Calculated properties

Crystal & Symmetry & Case & Method & Remark & Magnetization M [μ_B/atom] \\
\hline
BaMnGe & P4/nmm & (100) facet, t_film = 9.9 Å & r2SCAN meta-GGA & doubtful: this method may have relaxed the cell to another structure than the given one & 0.74 \\
ZrCrCN & P3m1 & - & HSE03 & - & 0.66 \\